First-principles data

Er<sub>2</sub>WO<sub>6</sub> (space group P2/c) by r2SCAN => nearest-neighbour W–O distance 1.84 Å, nearest-neighbour Er–O distance 2.22 Å
LaScAg (space group P4/nmm) by r2SCAN => nearest-neighbour Sc–Ag distance 2.82 Å, nearest-neighbour La–Ag distance 2.95 Å
La4NBrCl4 (space group C2/m) by r2SCAN+rVV10 => nearest-neighbour La–N distance 2.50 Å, nearest-neighbour La–Cl distance 2.88 Å, nearest-neighbour La–Br distance 3.13 Å
Nb<sub>2</sub>V<sub>4</sub>Zn<sub>3</sub>C<sub>3</sub> (space group C2/c) by r2SCAN => nearest-neighbour V–C distance 1.97 Å, nearest-neighbour Nb–C distance 2.21 Å, Zn–Zn nearest-neighbor distance 2.57 Å
La<sub>3</sub>AlGe (space group Fmmm) by r2SCAN => Al–Al nearest-neighbor distance 2.64 Å, nearest-neighbour La–Ge distance 3.14 Å, La–La nearest-neighbor distance 3.17 Å
La2PdCuSi2 (space group P-6m2) by r2SCAN => nearest-neighbour Cu–Si distance 2.44 Å, nearest-neighbour Pd–Si distance 2.44 Å, nearest-neighbour La–Pd distance 3.24 Å
BaCaPtSi3 (space group Fmmm) by r2SCAN => nearest-neighbour Pt–Si distance 2.32 Å, Si–Si nearest-neighbor distance 2.38 Å, nearest-neighbour Ca–Si distance 3.32 Å, nearest-neighbour Ba–Pt distance 3.38 Å
Sc<sub>12</sub>Ni<sub>6</sub>Pd (space group Im-3) by r2SCAN => Ni–Ni nearest-neighbor distance 2.36 Å, nearest-neighbour Sc–Ni distance 2.45 Å, nearest-neighbour Sc–Pd distance 3.11 Å